Simulation summary

With PBEsol on rescaled r2SCAN geometries, we obtain for (111) cleavage of Nb (No. 229) (cut between atomic planes 0.95 Å apart) (remark: not checked against measurements; may be of another magnetic state) a Griffith work of fracture after relaxation in a 1×1 in-plane cell (both fracture surfaces together) of 5.28 J/m2, an unrelaxed cleavage energy (total for both faces) of 5.97 J/m2 and an ideal cleavage strength (rigid separation, estimated at the opening where the r2SCAN stress peaks) of 31.1 GPa. With HSE06 ΔSCF on r2SCAN+rVV10 geometries, we obtain for a C atom (bonded to O and 2 C, and to O of the surface) of intact adsorbed hexafluoroacetylacetone (enol) on a-HfO₂ with F coverage of 6.7 nm⁻² (coverage 0.84 per nm²) (remark: its lab check passed, but had no case like this; one small patch, and a learned potential made the glass; the surface is metastable, as it has a lower form; a bond of the surface opens) a C 1s BE (vs. E_vac of the adsorbate-free surface, one-point calibration to experiment) of 294.41 eV. Calculations on a Pt adatom on Zr(0001) with r2SCAN+rVV10 (remark: this method missed its lab check on barriers; the slab's magnetism may be an artefact) yield a lowest hopping diffusion barrier of 0.340 eV. With r2SCAN on HSE06 geometries, we obtain for C_O–Mg_Zr in m-ZrO₂ (charge +1, spin 1/2, on the O site with 3 Zr at a mean 2.09 Å, about C1 symmetry, nucleus: C with 2 O at 1.36 to 1.40 Å, 1 Mg at 2.10 Å and 1 Zr at 2.36 Å, part of the defect and with the most spin) (remark: this charge is never the stable one; in a test radical the isotropic part was over 25% off the all-electron value) a ¹³C Fermi contact term a of 123 MHz and a ¹³C anisotropic hyperfine parameter b (A∥ = a + 2b) of 64.8 MHz. Calculations on the reaction Rh(EtCp)(chd)* → Rh(cyclo[CH2CHCHCHCHCH])(EtCp)* + H* on Rh(111) precovered with 1.3 (EtCp) per nm² (1.57 nm² cell, chd: 1,3-cyclohexadiene) with r2SCAN+rVV10//rev-vdW-DF2 (remark: the same calculation in rev-vdW-DF2 missed its lab check on clean surfaces' barriers; any barrier to entering the layer is left out; the slab's lower magnetic state isn't used) yield an ETS − E(gas-phase reactant) of -0.78 eV. With rev-vdW-DF2//r2SCAN+rVV10, we obtain for the reaction SiCl4(g) → SiCl3* + Cl* (dissociative adsorption) at the two atoms of one dimer (bare Si and bare Si) on otherwise H-terminated 3C-SiC(001)-(2×1) surface (1.52 nm² cell) (remark: r2SCAN+rVV10 missed its lab check on barriers) an activation barrier from the adsorbed state of 0.17 eV, a transition-state energy relative to the separated reactants of -0.23 eV, a reverse activation energy of 2.40 eV and an Ea,overall (largest energy increase from any state to a later one) of 0.17 eV. Calculations on a Ga DB (Sb_2O back-bonded) near Al₂O₃/GaSb(001) with Ga termination (0.2 Å into the GaSb from interface 1, the upper cation-terminated (001) face of GaSb against Al2O3, total charge +1, reaction: Ga-H + H on an anion → bare Ga + H2) with HSE06 + transition-state theory with a kT/h prefactor (remark: one path at one site in one model; the reactants have a lower arrangement; not checked against measurements) yield a log10(kf/s⁻¹) with zero-point energy correction at 125 °C of 9.7 and a log10(kf/s⁻¹) with zero-point energy correction at 400 °C of 11.3. With rev-vdW-DF2, we obtain for Sc in place of one Ta atom 0.6 Å below the N-terminated ε-TaN(10-11) surface (remark: this method missed its lab check on pure metals) an E_f(Sc_Ta) with respect to solid Sc and Ta of -1.94 eV and an impurity segregation energy, E(this site) − E(same site type 3.7 Å deep) of -0.69 eV. Calculations on the In recoil in InGaAs₂ (CuAu-ordered zinc blende structure, bonded to 4 As, 144-atom cell at 0 K, kicked along [1 0.68 -0.52], 62° from pointing at a bonded neighbour, on a line that passes 1.3 Å from the As atom 4.7 Å ahead, one trajectory after a recoil of 10.9 eV) with r2SCAN molecular dynamics yield a residual As vacancy count of 0.00, a residual Ga vacancy count of 0.00, a residual In vacancy count of 1, a final count of defect atoms (interstitials + shifted atoms + antisites) of 1, a number of same-species replacements of 0.00 and a final displacement of the primary knock-on atom of 5.0 Å. With HISS, we obtain for a Si dangling bond (backed by two Si and one O) near the interface of HfO2 on Si(001) (0.4 Å into the Si from interface 1, the upper (001) face of Si against HfO2, total charge 0, reaction: Si-H + H2O → Si-OH + H2) (remark: one path at one site in one model; not checked against measurements) an energy at the top of the reaction barrier, taking the isolated uncharged passivated site plus H₂O in vacuum as zero of 1.58 eV and a ΔE of the final state (reference: passivated site alone at q = 0 and free H₂O) of -0.59 eV. With PBEsol ΔSCF on r2SCAN+rVV10 geometries, we obtain for a surface Ru atom (bonded to O and 9 Ru, and to Zn of the adsorbate; 1.2 Å below the adsorbate-free surface's top heavy atom) beside intact adsorbed ZnEt2 on Ru(0001), with a quarter layer of O in hcp hollows (2×2) (coverage 0.57 per nm²) (remark: its lab check passed, but had no case like this; at best metastable, as a reacted form is lower) a Ru 3d5/2 BE (vs. EF, one-point calibration to experiment) of 279.99 eV and a ruthenium 3d5/2 core-electron binding energy shift (ΔCEBE) from the same level in the substrate of 0.00 eV. Calculations on the band of the Hf-N stretch of N bonded to two C and Hf (mixed with the rock of CH3 bonded to C; the highest in wavenumber of 3 such; one mode per cell) at the reacting site after the step O-H* + Hf(NEtMe)4 → O-Hf(NEtMe)3* + HNEtMe on (101)-oriented alpha-cristobalite SiO₂ with 4.9 Q3 Si-OH surface sites per nm² (1.6 nm² cell) with r2SCAN+rVV10 (remark: the product may have lower forms) yield an average bond length for the stretching mode of 2.028 Å, a bond-projected interatomic force constant in Cartesian coordinates of 17.6 eV/Å² and a contribution of the assigned motion to the band of 31 %. Calculations on the reaction Mo(C6H6)2* → Mo(cyclo[CCHCHCHCHCH])(C6H6)* + H* on Mo(321) precovered with 10.8 O per nm² (1.67 nm² cell) with harmonic transition-state theory on rev-vdW-DF2 (remark: this method missed its lab check on clean surfaces' barriers; includes a transfer of charge that depends on the cell, and is probably overstated; an adsorbed state may be short-lived; it may split as it lands; may be too fast, as any rise to the separated fragments isn't counted) yield a log10 kf(200 °C) in s⁻¹ of 5.6, a log10 kf(300 °C) in s⁻¹ of 6.8 and a log10 kf(400 °C) in s⁻¹ of 7.6. Calculations on vacancy-mediated migration of Sb in TiN (No. 225) (on N's site, paired with a vacancy of N) with PBEsol on r2SCAN geometries (remark: not checked against measurements) yield a solute–vacancy binding enthalpy at 0 K (positive when the pair is bound) of 0.24 eV. Calculations on an O atom (bonded to 2 In and 2 Ga; 2.57 Å from the defect) at an O vacancy holding one H (charge +1; as H on metal; the missing O was bonded to 3 In; nearest metals In at 2.1 Å, In at 2.3 Å, In at 2.5 Å, In at 3.1 Å and In at 3.2 Å) in amorphous In-Ga-Zn oxide (In:Ga:Zn = 4:1:1) with LAK on r2SCAN geometries (remark: such values missed their lab check; a learned potential made the glass) yield a nuclear quadrupole coupling constant C_Q of ¹⁷O of -3.11 MHz. With r2SCAN, we obtain for Li_Ga–Zn_Ga in GaN (net spin 2 μB at charge -1 and 1 μB at charge -2) (remark: the pair isn't bound at some charges; from an extrapolated curve; such barriers missed their lab check, and real ones can be far lower) a classical activation energy for electron capture at charge -1, from the CC diagram of 1.50 eV and a classical hole capture barrier at charge -2 from the configuration coordinate diagram of 0.26 eV. With binary-encounter-Bethe (BEB) theory on G0W0 levels//ωB97X-D3(BJ), we obtain for gaseous GeF2(NH2)2 (name: diaminodifluorogermane) (remark: not checked against measurements) a Maxwellian-averaged ionization rate coefficient at an electron temperature of 2 eV of 1.1e-16 m³/s, a Maxwellian-averaged ionization rate coefficient at an electron temperature of 3 eV of 1.1e-15 m³/s, a Maxwellian-averaged ionization rate coefficient at an electron temperature of 5 eV of 9e-15 m³/s and a Maxwellian-averaged ionization rate coefficient at an electron temperature of 10 eV of 5.6e-14 m³/s. With HSE06 on r2SCAN geometries, we obtain for a Ga atom (neighbours O at 1.82, 1.83 and 1.85 Å; H at 1.58 Å; nearest metal Ga at 3.07 Å; 1.58 Å from the defect) at an O vacancy holding one H (charge +1; as H on metal; the missing O was bonded to 3 Ga; nearest metals Ga at 1.9 Å, Ga at 2.0 Å, Ga at 2.1 Å, Ga at 3.0 Å and Ga at 3.5 Å) in amorphous Ga-Zn oxide (Ga:Zn = 5:1) (remark: such values missed their lab check; a learned potential made the glass) a quadrupole interaction constant C_Q of the ⁷¹Ga nucleus of 8.8 MHz and a quadrupolar asymmetry of 0.26. With RPBE, we obtain for the clean NiAl(110) surface with an adsorbed Sn_3 cluster (unreacted with the surface) (remark: the same calculation in r2SCAN+rVV10 missed its lab check) a relative energy of the upright or heaped isomer with respect to the flat-lying isomer of 1.23 eV. Calculations on a C atom (in a molecule with no bond to the surface; bonded to 3 C and Hf; one of 2 alike) of intact adsorbed Hf(MeCp)2Me(OMe) on hydroxylated α-Al₂O₃(0001) slab carrying 15.3 bridging OH groups per square nanometer of surface (coverage 0.73 per nm²) with r2SCAN+rVV10 yield a smallest bond length d(C–C) of 1.41 Å, a maximum C–C bond length of 1.49 Å, an internuclear distance of the carbon-hafnium bond of 2.54 Å and a z − z(top heavy atom of the adsorbate-free surface) of 3.8 Å. With RPBE//rev-vdW-DF2, we obtain for the reaction Co(CH2CHCH2)(CO)3* → Co(CH2CHCH2)(CO)2* + CO* on Co/Si-terminated CoSi(100) precovered with 15.4 H per nm² (1.56 nm² cell) (remark: the clean surface's value is doubtful) an ETS(covered) − ETS(clean), both relative to the gas phase of 1.33 eV. With LAK on r2SCAN geometries, we obtain for an O atom (bonded to 2 In and 2 Zn at 1.95 to 2.44 Å) in non-crystalline In-Zn oxide of metal composition In:Zn = 2:1 (defect-free, quenched sample 8) (remark: such values missed their lab check; a learned potential made the glass) a nuclear quadrupole coupling constant C_Q of ¹⁷O of 1.80 MHz. With optB86b-vdW on r2SCAN geometries, we obtain for vacancy-mediated migration of K in IrSi (No. 62) (on Si's site, paired with a vacancy of Si, axes b < a < c) (remark: the same calculation in r2SCAN missed its lab check; the whole cell distorts, so it may depend on the cell's size; may not be converged with the cell's size; an upper bound) a Q at fixed vacancy concentration of 0.29 eV. Calculations on the reaction NO* → N* + O* on Si/Ti-terminated C54-TiSi2(131) (axes a < b < c) with rev-vdW-DF2 (remark: this method missed its lab check) yield an energy barrier for the surface reaction from the adsorbed initial state of 0.37 eV.